Computed values

Crystal; Space group; Theory; Formation energy [eV/atom]
Ta2V3Ge; R-3m; WC; -0.26
monoclinic La₃YRh₄; Cm, monoclinic; MACE-MPA-0 (machine-learned potential); -0.76
cubic LiZrRuP; F4̄3m, cubic; vdW-DF-cx; -0.66
rhombohedral SnSc₂Se₄; R3̄m, rhombohedral; r2SCAN+rVV10; -1.46
cubic TiPdNiSn; F4̄3m, cubic; GGA-PBEsol; -0.53
tetragonal SrAgPdGe₂; I4̄m2, tetragonal; TM; -0.51
tetragonal RuRh; I4₁/amd, tetragonal; r2SCAN+SOC; 0.06
WCu3; Pmm2; r2SCAN+D3(BJ)-ATM; 0.36
orthorhombic Ir₂PtNi; Pmmm, orthorhombic; GGA-PBEsol; 0.08
orthorhombic Ca₂CdO₃; Immm, orthorhombic; RPA@r2SCAN; -2.59
tetragonal BaCo₂Si₂; I4/mmm, tetragonal; SevenNet-l3i5 (machine-learned potential); -0.49
Lu2C; P-3m1; r2SCAN+D3(BJ)-ATM; -0.50